Relaxed structures from a DFT study of B on Se's site in Zn4SeS3 (P-43m)

They can include metastable forms and reference structures, such as a clean host or a free molecule. Learned potentials proposed many of the starting structures, and made any amorphous part.

A periodic cell (BS18Se5Zn24, charge -2, net moment 1 μB), relaxed in HSE06:
48
Lattice="-5.4591 -5.4591 5.4591 -5.4591 5.4591 5.4591 -5.4591 0 -10.9182" pbc="T T T"
Zn -6.911 1.466 -6.866
B -10.902 -5.449 -5.462
Se -5.493 0.007 -5.484
S -8.225 2.807 -5.488
S -8.226 -2.793 -5.437
Zn -9.675 -4.453 -4.187
Zn -6.905 -1.427 -4.105
Zn -9.541 1.478 -4.088
S -10.888 -2.782 -2.759
S -13.582 0.021 -2.786
S -8.206 0.009 -2.759
S -2.778 -0.028 -2.785
S -10.945 2.801 -2.775
S -5.474 -2.733 -2.741
Zn -6.847 -4.066 -1.38
Zn -9.546 -1.418 -1.443
Zn -4.054 -1.415 -1.402
Zn -6.859 1.376 -1.41
Zn -12.313 1.467 -1.444
Zn -9.536 4.042 -1.418
S -8.187 -2.712 0.001
Se -10.926 0.005 -0.022
Se -5.455 0.003 0.015
S -8.189 2.711 -0.004
Zn -1.281 -0.94 1.242
Zn -9.535 -4.063 1.376
Zn -12.335 -1.412 1.39
Zn -6.825 -1.423 1.447
Zn -9.52 1.376 1.402
Zn -4.067 1.464 1.436
Zn -6.846 4.045 1.407
S -10.907 -2.729 2.735
S -5.489 -2.795 2.76
S -13.603 -0.028 2.78
S -8.172 0.011 2.752
S -2.793 0.025 2.777
S -5.439 2.795 2.761
Zn -4.074 -1.462 4.066
Zn -9.474 -1.426 4.098
Zn -6.837 1.473 4.086
Zn -6.724 -4.477 4.208
S -8.152 -2.795 5.43
Se -10.883 0.01 5.476
Se -5.455 0 5.456
S -8.155 2.809 5.478
Zn -6.842 -1.457 6.841
Zn -9.465 1.465 6.866
Zn -9.66 -0.958 9.638

A periodic cell (BS18Se5Zn24, charge -1), relaxed in HSE06:
48
Lattice="-5.4591 -5.4591 5.4591 -5.4591 5.4591 5.4591 -5.4591 0 -10.9182" pbc="T T T"
Zn -6.934 1.48 -6.852
Se -5.539 -0.014 -5.483
S -8.271 2.852 -5.505
S -8.275 -2.87 -5.435
Zn -9.609 -4.581 -4.127
Zn -6.945 -1.464 -4.106
Zn -9.556 1.476 -4.099
S -10.885 -2.862 -2.807
S -2.824 -0.079 -2.831
S -8.23 0 -2.777
S -10.969 2.853 -2.823
S -5.453 2.711 -2.727
Zn -9.554 -1.454 -1.474
Zn -12.298 1.481 -1.462
Zn -6.836 -4.069 -1.37
Zn -4.089 -1.429 -1.395
Zn -6.873 1.352 -1.418
Zn -9.553 4.022 -1.39
Zn -15.038 -0.876 -1.335
Se -10.922 -0.008 -0.055
S -8.2 -2.728 -0.009
Se -5.478 -0.009 0.034
B -0.012 0.002 -0.019
S -8.197 2.691 -0.009
Zn -1.344 -0.87 1.329
Zn -9.566 -4.071 1.351
Zn -12.308 -1.43 1.378
Zn -9.526 1.353 1.398
Zn -4.104 1.48 1.443
Zn -6.842 4.024 1.378
Zn -6.845 -1.453 1.457
S -10.946 2.71 2.708
S -5.513 -2.864 2.786
S -13.576 -0.082 2.811
S -8.17 0.002 2.757
S -2.852 0.043 2.817
S -5.43 2.849 2.806
Zn -6.804 -4.569 4.115
Zn -9.459 -1.458 4.088
Zn -4.112 -1.5 4.086
Zn -6.846 1.477 4.082
S -8.132 -2.862 5.415
Se -5.469 -0.004 5.449
Se -10.862 -0.009 5.464
S -8.122 2.859 5.489
Zn -6.828 -1.5 6.812
Zn -9.462 1.481 6.834
S -8.086 0.042 8.081

A periodic cell (BS18Se5Zn24, charge +1), relaxed in HSE06 with forces of up to 0.10 eV/Å left:
48
Lattice="-5.4591 -5.4591 5.4591 -5.4591 5.4591 5.4591 -5.4591 0 -10.9182" pbc="T T T"
Zn -6.988 1.26 -6.936
Zn -9.6 -1.531 -6.773
S -7.996 -2.711 -5.557
Se -5.396 0.059 -5.544
S -8.121 2.729 -5.489
Se -10.949 -0.056 -5.377
B -11.107 -4.666 -4.624
Zn -9.067 -4.5 -4.606
Zn -6.745 -1.371 -4.117
Zn -9.545 1.458 -4.092
S -11.112 -3.365 -3.308
S -10.901 2.99 -2.978
S -8.114 0.053 -2.821
S -13.581 0.026 -2.711
S -2.745 -0.035 -2.638
Zn -12.139 1.573 -1.611
Zn -14.806 -1.451 -1.471
Zn -9.461 4.107 -1.504
Zn -4.127 -1.42 -1.36
Zn -6.816 1.426 -1.384
Zn -9.086 -1.142 -1.157
Se -10.866 0.037 -0.13
S -8.098 -2.782 0.042
S -8.177 2.767 -0.033
Se -5.538 -0.047 0.085
Zn -1.54 -0.967 1.128
Zn -12.168 -1.438 1.347
Zn -9.477 -4.087 1.428
Zn -9.471 1.405 1.373
Zn -6.886 4.099 1.415
Zn -4.23 1.431 1.509
Zn -6.815 -1.514 1.587
S -10.865 -2.752 2.718
S -13.471 -0.039 2.666
S -10.886 2.727 2.694
S -2.965 -0.072 2.771
S -8.171 0.013 2.763
S -5.535 2.833 2.882
S -5.561 -2.955 2.987
Zn -9.56 -1.353 4.047
Zn -12.244 1.395 4.024
Zn -6.901 1.402 4.18
Zn -6.999 -4.335 4.446
S -8.397 -2.759 5.485
Se -10.899 0.032 5.51
S -8.222 2.794 5.532
Zn -7 -1.48 6.783
Zn -9.548 1.442 6.953

A periodic cell (BS18Se5Zn24, charge +5), relaxed in DD-RSH-CAM:
48
Lattice="-5.4591 -5.4591 5.4591 -5.4591 5.4591 5.4591 -5.4591 0 -10.9182" pbc="T T T"
Zn -6.952 -1.555 -9.161
S -8.156 0.029 -8.109
Zn -9.503 -1.379 -6.771
Zn -6.773 1.385 -6.761
S -8.192 -2.754 -5.481
Se -5.435 -0.06 -5.404
Se -10.863 0.004 -5.391
S -8.122 2.704 -5.363
Zn -6.898 -1.398 -4.051
Zn -12.221 -1.378 -4.004
Zn -9.469 1.384 -4.011
Zn -9.299 -3.827 -3.827
S -10.927 -2.75 -2.687
S -13.568 0.036 -2.675
S -8.183 -0.022 -2.722
S -10.85 2.705 -2.692
S -5.463 2.746 -2.665
S -2.479 -0.2 -2.471
Zn -6.906 -4.047 -1.452
Zn -14.601 -1.552 -1.46
Zn -9.498 -1.368 -1.39
Zn -4.432 -1.341 -1.391
Zn -6.93 1.428 -1.449
Zn -9.502 4.085 -1.377
Zn -12.21 1.408 -1.289
S -8.146 -2.728 -0.009
Se -10.866 -0.021 0.038
S -8.216 2.72 -0.01
Se -5.559 0.111 0.074
Zn -9.811 -3.739 1.123
Zn -3.743 1.101 1.129
Zn -6.825 4.113 1.062
Zn -6.901 -1.386 1.388
Zn -12.27 -1.343 1.444
Zn -9.513 1.412 1.409
S -5.408 -2.651 2.729
S -13.675 -0.024 2.72
S -8.197 -0.011 2.721
S -10.957 2.705 2.69
S -5.689 3.062 3.014
B -7.09 3.884 3.842
Zn -7.007 -3.685 3.916
Zn -9.508 -1.389 4.032
Zn -6.841 1.143 4.093
S -7.943 3.056 5.224
Se -10.839 0.103 5.365
S -8.172 -2.648 5.531
Zn -9.786 1.097 7.187

A periodic cell (BS18Se5Zn24, charge +4, net moment 1 μB), relaxed in DD-RSH-CAM:
48
Lattice="-5.4591 -5.4591 5.4591 -5.4591 5.4591 5.4591 -5.4591 0 -10.9182" pbc="T T T"
Zn -6.828 -1.298 -9.544
B -6.97 1.186 -9.402
Zn -9.672 -1.655 -6.655
Zn -6.872 1.372 -6.543
S -8.101 -2.799 -5.49
Se -5.405 -0.083 -5.448
S -8.237 2.806 -5.405
Zn -12.239 -1.315 -4.115
Zn -6.773 -1.456 -4.033
Zn -9.542 1.409 -4.041
Zn -9.162 -3.998 -3.888
S -11.161 -3.197 -3.024
S -2.716 -0.086 -2.799
S -13.569 0.01 -2.766
S -8.161 -0.016 -2.831
S -5.412 2.667 -2.793
S -10.905 2.832 -2.817
Zn -12.195 1.416 -1.489
Zn -6.847 1.396 -1.471
Zn -4.042 -1.435 -1.439
Zn -9.477 4.032 -1.424
Zn -9.142 -1.155 -1.141
Se -5.496 -0.066 -0.094
Se -10.886 -0.011 -0.058
S -8.156 2.693 -0.073
S -8.115 -2.822 -0.008
Zn -9.467 1.407 1.342
Zn -6.866 4.042 1.278
Zn -9.488 -4.11 1.354
Zn -6.804 -1.455 1.368
Zn -12.23 -1.41 1.369
Zn -4.383 1.37 1.383
S -5.374 -2.801 2.684
S -8.09 -0.001 2.667
S -2.689 0.217 2.673
S -10.856 2.662 2.718
S -5.521 2.803 2.749
S -13.528 -0.078 2.767
Zn -6.975 -4.007 3.741
Zn -9.736 -1.143 3.709
Zn -12.194 1.355 4.081
Zn -6.879 1.418 4.061
Se -5.409 0.029 5.395
S -8.094 2.834 5.447
Se -10.792 -0.037 5.489
S -7.881 -3.187 5.714
Zn -9.373 1.419 6.774
Zn -9.263 -1.606 9.243

A periodic cell (BS18Se5Zn24, charge +3), relaxed in DD-RSH-CAM:
48
Lattice="-5.4591 -5.4591 5.4591 -5.4591 5.4591 5.4591 -5.4591 0 -10.9182" pbc="T T T"
Zn -6.792 1.272 -7.028
S -8.169 -2.655 -5.577
S -8.095 2.594 -5.587
Se -5.424 0.003 -5.501
Zn -9.339 1.224 -4.179
Zn -6.817 -1.387 -4.103
Zn -9.393 -3.764 -4.04
B -10.408 4.132 -3.679
S -10.934 -2.699 -2.788
S -8.128 -0.067 -2.728
S -2.724 0.018 -2.724
S -10.562 2.616 -2.632
Zn -14.722 -1.617 -1.62
Zn -9.55 -1.361 -1.415
Zn -4.074 -1.385 -1.441
Zn -12.354 1.399 -1.443
Zn -6.831 1.378 -1.426
Zn -6.587 -3.687 -1.117
Zn -9.364 3.977 -1.085
S -8.258 -2.688 0.021
Se -5.457 -0.022 -0.028
Se -10.945 0.054 -0.023
S -8.026 2.655 0.13
Zn -1.421 -1.164 1.067
Zn -12.255 -1.524 1.231
Zn -9.555 -4.055 1.41
Zn -6.863 -1.355 1.393
Zn -9.467 1.336 1.419
Zn -4.136 1.406 1.371
Zn -6.805 4.128 1.444
S -14.305 -0.422 2.181
S -2.743 -0.009 2.595
S -10.946 -2.704 2.716
S -5.439 -2.741 2.695
S -10.892 2.727 2.65
S -8.161 -0.016 2.759
S -5.463 2.769 2.755
Zn -7.094 -3.781 3.831
Zn -9.529 -1.386 4.026
Zn -4.084 -1.332 3.962
Zn -6.864 1.425 4.056
Se -10.926 0.007 5.421
Se -5.451 0.022 5.414
S -8.184 2.775 5.407
S -8.214 -2.713 5.483
Zn -6.844 -1.347 6.792
Zn -9.508 1.425 6.793
S -8.196 0.038 8.148

A periodic cell (BS18Se5Zn24, charge +2, net moment 1 μB), relaxed in DD-RSH-CAM:
48
Lattice="-5.4591 -5.4591 5.4591 -5.4591 5.4591 5.4591 -5.4591 0 -10.9182" pbc="T T T"
Zn -6.965 1.203 -6.839
S -8.099 -2.748 -5.471
Se -5.383 0.005 -5.5
S -8.124 2.724 -5.463
Se -10.948 -0.023 -5.383
Zn -6.759 -1.386 -4.084
Zn -9.578 1.488 -4.06
Zn -9.147 -4.013 -3.93
S -11.268 -3.34 -3.327
S -10.971 2.988 -2.95
S -8.135 0.059 -2.835
S -2.683 -0.046 -2.735
S -13.652 0.087 -2.633
Zn -14.751 -1.609 -1.588
Zn -12.171 1.572 -1.536
Zn -9.514 4.014 -1.454
Zn -4.049 -1.42 -1.416
Zn -6.793 1.415 -1.432
Zn -9.081 -1.119 -1.148
Se -10.874 0.031 -0.12
S -8.172 2.697 -0.053
S -8.085 -2.827 -0.037
Se -5.477 -0.037 -0.008
Zn -1.544 -0.899 1.165
Zn -12.172 -1.423 1.334
Zn -6.871 4.058 1.319
Zn -9.446 -4.091 1.393
Zn -6.801 -1.48 1.424
Zn -9.463 1.369 1.393
Zn -4.269 1.303 1.588
S -10.824 -2.758 2.699
S -13.507 -0.104 2.734
S -8.118 -0.041 2.732
S -10.87 2.697 2.703
S -5.479 -2.855 2.766
S -5.557 2.8 2.83
S -2.966 -0.115 2.884
Zn -6.594 -4.425 4.049
Zn -9.417 -1.475 4.006
Zn -12.145 1.305 4.058
Zn -6.893 1.388 4.149
Zn -4.196 -1.559 4.19
Se -10.749 -0.086 5.482
S -8.139 2.83 5.484
S -8.173 -2.943 5.715
B -6.689 -4.167 6.14
Zn -9.455 1.472 6.837
Zn -6.96 -1.289 6.896

A periodic cell (BS18Se5Zn24, charge +1, net moment 2 μB), relaxed in DD-RSH-CAM:
48
Lattice="-5.4591 -5.4591 5.4591 -5.4591 5.4591 5.4591 -5.4591 0 -10.9182" pbc="T T T"
Zn -6.951 1.243 -6.883
S -8.077 -2.726 -5.528
Se -5.396 0.029 -5.493
S -8.156 2.725 -5.487
Se -10.946 -0.039 -5.423
B -11.339 -4.61 -4.599
Zn -9.19 -4.305 -4.314
Zn -6.767 -1.4 -4.098
Zn -9.547 1.413 -4.091
S -11.201 -3.287 -3.282
S -10.884 2.856 -2.858
S -8.131 0.029 -2.814
S -13.625 0.024 -2.725
S -2.662 0.007 -2.617
Zn -12.207 1.487 -1.537
Zn -4.043 -1.401 -1.367
Zn -6.815 1.415 -1.396
Zn -9.48 4.061 -1.437
Zn -9.16 -1.17 -1.183
Se -10.894 0.014 -0.092
S -8.14 -2.791 0.022
Se -5.514 -0.056 0.032
S -8.161 2.747 -0.016
Zn -12.219 -1.443 1.347
Zn -1.334 -1.098 1.303
Zn -9.482 1.405 1.378
Zn -4.167 1.391 1.433
Zn -6.872 4.122 1.401
Zn -9.459 -4.107 1.466
Zn -6.829 -1.478 1.51
S -10.891 -2.753 2.701
S -13.519 -0.061 2.708
S -8.177 0.01 2.733
S -10.869 2.733 2.713
S -5.517 -2.87 2.85
S -2.908 -0.071 2.763
S -5.529 2.775 2.79
Zn -9.574 -1.349 4.017
Zn -12.249 1.406 4.034
Zn -4.145 -1.495 4.098
Zn -6.896 1.4 4.134
Zn -6.817 -4.179 4.375
S -8.379 -2.728 5.435
Se -10.889 0.044 5.486
S -8.125 2.822 5.525
Zn -6.995 -1.431 6.747
Zn -9.505 1.476 6.874
Zn -9.343 -1.556 9.338

A periodic cell (BS18Se5Zn24, net moment 1 μB), relaxed in DD-RSH-CAM:
48
Lattice="-5.4591 -5.4591 5.4591 -5.4591 5.4591 5.4591 -5.4591 0 -10.9182" pbc="T T T"
Zn -6.872 1.364 -6.876
S -8.167 -2.743 -5.537
Se -5.436 0 -5.478
S -8.136 2.741 -5.502
Zn -6.857 -1.379 -4.093
Zn -9.522 1.465 -4.106
Zn -9.288 -3.929 -3.949
S -10.944 2.849 -2.854
S -10.913 -2.792 -2.8
S -13.583 0.001 -2.773
S -8.21 0.012 -2.771
S -2.743 -0.024 -2.713
S -5.447 2.714 -2.726
Zn -12.247 1.44 -1.525
Zn -6.836 -4.085 -1.393
Zn -9.511 -1.412 -1.433
Zn -4.103 -1.416 -1.407
Zn -6.855 1.365 -1.398
Zn -9.54 4.029 -1.426
Zn -14.927 -1.17 -1.256
Se -10.905 0.019 -0.065
S -8.188 -2.745 -0.02
Se -5.466 -0.012 0.044
S -8.185 2.728 -0.021
Zn -1.437 -1.132 1.205
Zn -12.256 -1.429 1.346
Zn -9.498 -4.068 1.409
Zn -6.853 -1.449 1.439
Zn -9.502 1.384 1.381
Zn -6.857 4.05 1.411
Zn -4.123 1.463 1.464
S -13.619 -0.048 2.697
S -8.175 0.004 2.736
S -2.78 0.007 2.727
S -10.943 2.71 2.692
S -5.523 -2.83 2.808
S -5.451 2.825 2.813
Zn -4.114 -1.42 4.015
Zn -9.506 -1.402 4.056
Zn -6.863 1.443 4.068
Zn -6.882 -4.236 4.264
B -5.595 5.181 5.197
Se -5.447 0.011 5.435
S -8.215 -2.747 5.479
Se -10.904 -0.009 5.469
S -8.222 2.754 5.466
Zn -6.849 -1.402 6.802
Zn -9.52 1.41 6.891

A periodic cell (BS18Se5Zn24, charge -1, net moment 2 μB), relaxed in DD-RSH-CAM with forces of up to 0.13 eV/Å left:
48
Lattice="-5.4591 -5.4591 5.4591 -5.4591 5.4591 5.4591 -5.4591 0 -10.9182" pbc="T T T"
Zn -6.854 1.404 -6.929
S -8.174 -2.751 -5.509
Se -5.468 -0.006 -5.485
S -8.161 2.721 -5.488
Zn -9.521 -4.341 -4.364
Zn -6.886 -1.412 -4.093
Zn -9.539 1.435 -4.089
Zn -12.304 -1.445 -4.048
S -10.853 -2.855 -2.859
S -10.961 2.845 -2.877
S -8.209 -0.005 -2.752
S -13.616 0 -2.741
S -2.768 -0.024 -2.717
S -5.456 2.709 -2.722
Zn -9.55 -1.471 -1.477
Zn -12.271 1.472 -1.508
Zn -9.542 4.043 -1.458
Zn -6.879 -4.08 -1.412
Zn -4.104 -1.422 -1.397
Zn -6.873 1.37 -1.388
Zn -14.964 -1.102 -1.123
Se -10.917 -0.009 -0.072
S -8.199 -2.733 -0.009
S -8.199 2.736 -0.009
Se -5.482 -0.01 0.054
Zn -1.432 -1.104 1.109
Zn -9.52 -4.08 1.394
Zn -12.295 -1.422 1.379
Zn -9.525 1.37 1.371
Zn -6.857 4.044 1.441
Zn -6.849 -1.471 1.46
Zn -4.129 1.472 1.49
S -13.631 -0.025 2.698
S -8.19 -0.005 2.733
S -2.783 0 2.722
S -10.943 2.708 2.703
S -5.546 -2.855 2.842
S -5.438 2.844 2.858
Zn -4.096 -1.446 4.03
Zn -9.515 -1.41 4.075
Zn -6.861 1.436 4.071
Zn -6.882 -4.34 4.349
Se -5.47 -0.013 5.45
B -5.471 5.439 5.447
S -8.226 -2.749 5.491
Se -10.932 -0.005 5.467
S -8.237 2.723 5.469
Zn -9.546 1.405 6.912

A periodic cell (BS18Se5Zn24, charge -3), relaxed in DD-RSH-CAM:
48
Lattice="-5.4591 -5.4591 5.4591 -5.4591 5.4591 5.4591 -5.4591 0 -10.9182" pbc="T T T"
Zn -6.877 1.415 -6.915
Zn -9.766 4.304 -6.604
Se -5.445 0.01 -5.486
S -8.175 2.708 -5.479
S -8.192 -2.717 -5.437
Zn -9.796 -4.283 -4.323
Zn -6.861 -1.4 -4.099
Zn -9.532 1.44 -4.074
S -10.895 -2.714 -2.733
S -5.457 -2.718 -2.726
S -13.647 -0.023 -2.724
S -8.182 0.001 -2.734
S -2.733 0.024 -2.742
S -10.938 2.706 -2.718
Zn -9.524 4.052 -1.461
Zn -6.871 -4.075 -1.404
Zn -9.549 -1.395 -1.413
Zn -3.996 -1.405 -1.402
Zn -12.368 1.417 -1.414
Zn -6.852 1.4 -1.404
S -8.187 -2.705 -0.002
Se -10.934 0.004 0.017
Se -5.441 0.005 -0.023
S -8.186 2.734 -0.003
Zn -1.154 -1.149 1.143
Zn -9.507 -4.074 1.399
Zn -12.383 -1.403 1.398
Zn -6.825 -1.395 1.409
Zn -9.524 1.4 1.398
Zn -4.01 1.417 1.411
Zn -6.85 4.053 1.456
S -10.918 -2.716 2.721
S -5.482 -2.716 2.728
S -13.645 0.024 2.737
S -8.194 0.002 2.727
S -2.73 -0.022 2.721
S -5.438 2.707 2.716
Zn -4.041 -1.41 4.038
Zn -9.514 -1.4 4.095
Zn -6.843 1.438 4.07
Zn -6.59 -4.294 4.322
S -8.184 -2.719 5.432
Se -10.93 0.012 5.48
Se -5.457 -0.008 5.458
S -8.2 2.707 5.472
B -5.457 5.45 5.457
Zn -6.878 -1.407 6.875
Zn -9.498 1.416 6.911

A periodic cell (BS18Se5Zn24, charge -2, net moment 1 μB), relaxed in DD-RSH-CAM:
48
Lattice="-5.4591 -5.4591 5.4591 -5.4591 5.4591 5.4591 -5.4591 0 -10.9182" pbc="T T T"
Zn -6.913 1.463 -6.872
Se -5.498 0.008 -5.485
S -8.228 2.812 -5.498
S -8.228 -2.801 -5.426
Zn -9.666 -4.449 -4.18
Zn -6.907 -1.424 -4.102
Zn -9.546 1.484 -4.094
S -10.88 -2.788 -2.761
S -13.574 0.01 -2.79
S -8.209 0.019 -2.764
S -2.783 -0.026 -2.791
S -10.954 2.807 -2.777
S -5.474 -2.73 -2.739
Zn -6.844 -4.061 -1.374
Zn -9.544 -1.413 -1.447
Zn -4.052 -1.412 -1.399
Zn -6.857 1.378 -1.411
Zn -12.317 1.464 -1.444
Zn -9.538 4.043 -1.417
S -8.187 -2.703 0.001
B -16.361 0.008 -0.002
Se -10.926 0.005 -0.025
Se -5.456 0.004 0.018
S -8.189 2.711 -0.004
Zn -1.283 -0.953 1.251
Zn -9.538 -4.058 1.371
Zn -12.337 -1.409 1.386
Zn -9.523 1.378 1.402
Zn -4.064 1.46 1.436
Zn -6.844 4.047 1.405
Zn -6.827 -1.418 1.452
S -10.907 -2.724 2.733
S -5.498 -2.803 2.763
S -13.598 -0.026 2.787
S -8.171 0.021 2.756
S -2.8 0.013 2.782
S -5.432 2.799 2.762
Zn -4.079 -1.474 4.073
Zn -9.472 -1.424 4.095
Zn -6.832 1.478 4.092
Zn -6.728 -4.472 4.2
S -8.151 -2.804 5.42
Se -10.878 0.011 5.477
Se -5.455 -0.003 5.456
S -8.155 2.813 5.487
Zn -6.838 -1.469 6.834
Zn -9.463 1.462 6.871
Zn -9.653 -0.97 9.633

A periodic cell (BS18Se5Zn24, charge -1), relaxed in DD-RSH-CAM:
48
Lattice="-5.4591 -5.4591 5.4591 -5.4591 5.4591 5.4591 -5.4591 0 -10.9182" pbc="T T T"
Zn -6.946 1.482 -6.854
Se -5.556 -0.012 -5.491
S -8.265 2.869 -5.505
S -8.269 -2.881 -5.426
Zn -9.591 -4.57 -4.112
Zn -6.95 -1.462 -4.103
Zn -9.565 1.491 -4.108
S -10.877 -2.87 -2.799
S -2.831 -0.082 -2.843
S -8.239 0.015 -2.79
S -10.97 2.87 -2.817
S -5.448 2.703 -2.726
Zn -9.549 -1.449 -1.482
Zn -12.294 1.48 -1.47
Zn -6.83 -4.072 -1.358
Zn -4.099 -1.425 -1.401
Zn -6.87 1.342 -1.42
Zn -9.55 4.024 -1.377
Se -10.923 -0.009 -0.063
S -8.201 -2.725 -0.009
Se -5.476 -0.011 0.044
S -8.197 2.674 -0.008
Zn -9.572 -4.074 1.339
Zn -1.361 -0.877 1.342
Zn -12.299 -1.425 1.383
Zn -9.529 1.344 1.402
Zn -4.108 1.48 1.45
Zn -6.845 4.026 1.364
Zn -6.851 -1.45 1.465
S -10.952 2.703 2.707
S -5.522 -2.871 2.781
S -13.569 -0.083 2.824
S -8.16 0.016 2.772
S -2.867 0.03 2.828
S -5.427 2.865 2.799
Zn -6.821 -4.559 4.099
Zn -9.456 -1.457 4.083
Zn -4.12 -1.52 4.095
Zn -6.835 1.492 4.092
B -5.47 -5.455 5.439
S -8.137 -2.872 5.406
Se -5.47 -0.009 5.449
Se -10.845 -0.007 5.473
S -8.129 2.877 5.49
Zn -6.819 -1.52 6.803
Zn -9.45 1.484 6.836
S -8.071 0.03 8.069
Zn -9.566 -0.885 9.564

A periodic cell (BS18Se5Zn24, charge +1), relaxed in DD-RSH-CAM:
48
Lattice="-5.4591 -5.4591 5.4591 -5.4591 5.4591 5.4591 -5.4591 0 -10.9182" pbc="T T T"
Zn -6.982 1.268 -6.95
Zn -9.605 -1.528 -6.762
S -7.978 -2.696 -5.564
Se -5.393 0.073 -5.55
S -8.12 2.74 -5.501
Se -10.959 -0.061 -5.365
B -11.081 -4.677 -4.637
Zn -6.741 -1.354 -4.117
Zn -9.542 1.464 -4.108
S -11.066 -3.382 -3.325
S -10.897 3.011 -3
S -8.122 0.06 -2.827
S -13.583 0.023 -2.697
S -2.75 -0.045 -2.636
Zn -12.131 1.584 -1.632
Zn -9.462 4.115 -1.505
Zn -14.855 -1.396 -1.417
Zn -4.136 -1.428 -1.36
Zn -6.815 1.419 -1.384
Zn -9.111 -1.173 -1.19
Se -10.873 0.033 -0.152
S -8.102 -2.785 0.041
S -8.185 2.763 -0.041
Se -5.542 -0.055 0.09
Zn -14.473 0.959 0.852
Zn -1.548 -0.979 1.14
Zn -12.158 -1.444 1.341
Zn -9.471 -4.093 1.43
Zn -9.476 1.395 1.363
Zn -6.891 4.093 1.411
Zn -4.249 1.442 1.517
Zn -6.815 -1.525 1.593
S -10.858 -2.756 2.722
S -13.452 -0.044 2.674
S -10.891 2.722 2.683
S -2.977 -0.066 2.77
S -8.169 0.014 2.758
S -5.544 2.852 2.903
S -5.565 -2.964 3.002
Zn -9.557 -1.346 4.049
Zn -12.239 1.396 4.033
Zn -6.904 1.399 4.185
Zn -7.008 -4.333 4.441
S -8.402 -2.76 5.492
Se -10.896 0.029 5.518
S -8.231 2.788 5.536
Zn -6.996 -1.497 6.807
Zn -9.547 1.436 6.963

A periodic cell (BS18Se5Zn24, net moment 1 μB), relaxed in HSE06:
48
Lattice="-5.4591 -5.4591 5.4591 -5.4591 5.4591 5.4591 -5.4591 0 -10.9182" pbc="T T T"
Zn -6.818 1.403 -6.886
S -8.147 -2.708 -5.477
Se -10.91 0.006 -5.465
Se -5.439 0.013 -5.47
S -8.167 2.743 -5.435
B -11.088 -5.177 -5.152
Zn -9.509 -4.216 -4.284
Zn -6.857 -1.37 -4.072
Zn -12.269 -1.41 -4.048
Zn -9.553 1.422 -4.038
S -10.869 -2.775 -2.78
S -10.952 2.842 -2.836
S -5.474 -2.729 -2.745
S -13.625 0.046 -2.731
S -8.191 0.02 -2.735
S -2.751 0 -2.712
Zn -14.743 -1.555 -1.574
Zn -9.52 4.083 -1.455
Zn -6.859 -4.06 -1.4
Zn -9.512 -1.424 -1.432
Zn -4.095 -1.404 -1.407
Zn -6.864 1.407 -1.385
Zn -12.253 1.497 -1.436
S -8.176 -2.722 0
Se -10.902 0.019 -0.045
Se -5.479 -0.004 0.033
S -8.198 2.752 -0.014
Zn -1.434 -1.184 1.153
Zn -9.509 -4.046 1.398
Zn -12.275 -1.35 1.417
Zn -9.51 1.406 1.386
Zn -4.097 1.42 1.432
Zn -6.892 4.103 1.382
Zn -6.846 -1.444 1.451
S -10.909 -2.726 2.736
S -13.623 0.023 2.715
S -8.183 0.003 2.733
S -2.75 0.024 2.733
S -5.51 -2.806 2.83
S -5.501 2.794 2.781
Zn -9.5 -1.407 4.066
Zn -4.059 -1.426 4.051
Zn -6.89 1.398 4.104
Zn -6.871 -4.264 4.255
S -8.192 -2.732 5.503
Se -10.899 0.003 5.463
S -8.23 2.737 5.467
Zn -9.563 1.436 6.888

A periodic cell (BS18Se5Zn24, net moment 1 μB), relaxed in DD-RSH-CAM:
48
Lattice="-5.4591 -5.4591 5.4591 -5.4591 5.4591 5.4591 -5.4591 0 -10.9182" pbc="T T T"
Zn -6.821 1.401 -6.896
S -8.138 -2.704 -5.481
Se -5.439 0.02 -5.47
S -8.16 2.743 -5.435
B -11.063 -5.198 -5.18
Zn -9.469 -4.23 -4.284
Zn -6.856 -1.362 -4.07
Zn -12.272 -1.413 -4.048
Zn -9.549 1.422 -4.046
S -10.861 -2.795 -2.801
S -5.478 -2.734 -2.754
S -10.949 2.847 -2.844
S -13.622 0.048 -2.729
S -8.194 0.025 -2.733
S -2.76 -0.005 -2.718
Zn -14.766 -1.511 -1.53
Zn -9.522 4.086 -1.454
Zn -6.85 -4.06 -1.392
Zn -9.517 -1.434 -1.444
Zn -4.103 -1.405 -1.409
Zn -6.862 1.404 -1.38
Zn -12.249 1.5 -1.444
Se -10.9 0.02 -0.056
S -8.177 -2.721 -0.004
Se -5.473 -0.005 0.041
S -8.204 2.752 -0.017
Zn -1.441 -1.196 1.165
Zn -9.509 -4.041 1.397
Zn -12.265 -1.354 1.412
Zn -9.508 1.4 1.384
Zn -4.106 1.436 1.44
Zn -6.895 4.097 1.383
Zn -6.849 -1.443 1.451
S -10.91 -2.729 2.739
S -13.608 0.017 2.722
S -8.182 0.003 2.736
S -2.761 0.025 2.728
S -5.519 -2.807 2.833
S -5.503 2.813 2.802
Zn -9.499 -1.408 4.069
Zn -4.062 -1.428 4.051
Zn -6.896 1.404 4.105
Zn -6.88 -4.267 4.241
S -8.192 -2.734 5.501
Se -10.898 -0.001 5.468
Se -5.455 0.004 5.45
S -8.242 2.739 5.469
Zn -9.566 1.434 6.893
